We ran r2SCAN on BaSnO2 (space group P21/c) and found that its highest phonon frequency is 621 cm-1, its mean phonon frequency is 222 cm-1, its Debye temperature of the mean phonon frequency is 425 K, its widest phonon gap is 44 cm-1, its zero point energy is 41.2 meV/atom and its isochoric specific heat at 298 K is 0.305 J/(g K).
We ran r2SCAN+U on CoSc2TiO6 (space group R3) and found that its rms displacement at 298 K (Co, c) is 0.082 Å, its rms displacement at 298 K (Co, perpendicular to c) is 0.068 Å, its rms displacement at 298 K (Sc, c) is 0.068 Å, its rms displacement at 298 K (Sc, perpendicular to c) is 0.066 Å, its rms displacement at 298 K (Ti, c) is 0.064 Å and its rms displacement at 298 K (Ti, perpendicular to c) is 0.063 Å.
When Ba2PCl (space group R-3m) is calculated with r2SCAN with spin–orbit coupling (remark: The undoped crystal's own electrons and holes change the coefficient by 10 μV/K or more up to 10¹⁸ per cm³ at 900 K, and the second set's often at heavier doping and lower temperature too. Those values hang on the gap, and on giving electrons and holes the same relaxation time. r2SCAN usually makes a gap too narrow. HSE06 gives these bands a gap of 1.81 eV), the undoped carriers of each sign (900 K) is 1.3e+17 per cm³.
When SnGe4Te4Se (space group R3m) is calculated with r2SCAN with spin–orbit coupling (remark: The undoped crystal's own electrons and holes change the coefficient by 10 μV/K or more up to 10¹⁸ per cm³ at 600 K and up to 10¹⁹ at 900 K, and the second set's often at heavier doping and lower temperature too. Those values hang on the gap, and on giving electrons and holes the same relaxation time. r2SCAN usually makes a gap too narrow. HSE06 gives these bands a gap of 0.61 eV), the undoped conductivity over relaxation time (a, 300 K) is 0.00037 ×10¹⁸ per Ω m s, the undoped conductivity over relaxation time (a, 600 K) is 0.12 ×10¹⁸ per Ω m s and the undoped conductivity over relaxation time (a, 900 K) is 1.2 ×10¹⁸ per Ω m s.
When CaMg5P4 (space group P-3m1) is calculated with r2SCAN, the mean phonon frequency (Ca) is 171 cm-1, the mean phonon frequency (Mg) is 237 cm-1 and the mean phonon frequency (P) is 245 cm-1.
When BaSi(BO3)2 (space group R-3) (calculated at 600 K) is calculated with r2SCAN, the lattice thermal conductivity is 4.1 W/(m K), the isotopically pure lattice thermal conductivity is 4.1 W/(m K), the lattice thermal conductivity in 100 nm grains is 3.5 W/(m K), the lattice thermal diffusivity is 1.3 mm²/s, the isochoric heat capacity is 3.12 MJ/(m³ K) and the heat capacity weighted anharmonic linewidth percent of frequency is 3.4.
When As2Te2S (space group R-3m) is calculated with HSE06 with spin–orbit coupling, the undoped conductivity over relaxation time (600 K) is 0.0031 ×10¹⁸ per Ω m s and the undoped conductivity over relaxation time (900 K) is 0.082 ×10¹⁸ per Ω m s.
We ran r2SCAN on PtS (space group P42/m) and found that its highest polar longitudinal frequency is 401 cm-1.
We ran r2SCAN on SnS2 (space group Fd-3m) and found that its mean linear thermal expansion at 300 K is 9.2 ppm/K, its mean linear thermal expansion from 300 to 1000 K is 9.8 ppm/K, its fully quasi harmonic thermal expansion at 300 K is 9.4 ppm/K, its mean Gruneisen parameter at 300 K is 0.77, its thermal pressure at 300 K is 1.2 MPa/K and its zero point swelling is 0.47 % of volume.
When Bi6WO12 (space group R-3) is calculated with r2SCAN+rVV10, the thermal expansion at 300 K (a) is 6.2 ppm/K, the thermal expansion at 300 K (b) is 6.2 ppm/K and the thermal expansion at 300 K (c) is 13.1 ppm/K.
We ran r2SCAN on Ga3AlP4 (space group P-43m) and found that its mean static permittivity is 10.9, its mean polar phonon is 51 meV and its mean phonon is 33 meV.
When La2TeO6 (space group P2_12_12_1) is calculated with r2SCAN, the mean on site force constant (La) is 191 N/m, the mean on site force constant (Te) is 728 N/m and the mean on site force constant (O) is 193 N/m.
When CaTi(SO4)3 (space group R3c) is calculated with r2SCAN, the strongest infrared line is 908 cm-1, the strongest infrared line's intensity is 3964 km/mol, the total infrared intensity is 21343 km/mol and the highest polar longitudinal frequency is 1326 cm-1.
We ran r2SCAN+U on ZrVO4 (space group C2/m) (calculated at 300 K) and found that its frequency below which heat is carried (50%) is 66 cm-1 and its frequency below which heat is carried (90%) is 278 cm-1.
When BeCdSn2As4 (space group I-4) is calculated with r2SCAN with spin–orbit coupling (remark: The undoped crystal's own electrons and holes change the coefficient by 10 μV/K or more up to 10¹⁸ per cm³ at 600 K and up to 10¹⁹ at 900 K, and the second set's often at heavier doping and lower temperature too. Those values, of which some even have their sign reversed, hang on the gap, and on giving electrons and holes the same relaxation time. r2SCAN usually makes a gap too narrow. HSE06 gives these bands a gap of 0.77 eV), the undoped carriers of each sign (300 K) is 4.1e+14 per cm³, the undoped carriers of each sign (600 K) is 1.2e+17 per cm³ and the undoped carriers of each sign (900 K) is 1.5e+18 per cm³.
When holes in Cu2WSe4 (space group P-42m) is calculated with HSE06 with spin–orbit coupling, the highest power factor over relaxation time (300 K) is 15 ×10¹⁰ W/(m K² s), the highest power factor over relaxation time (600 K) is 39 ×10¹⁰ W/(m K² s) and the highest power factor over relaxation time (900 K) is 59 ×10¹⁰ W/(m K² s).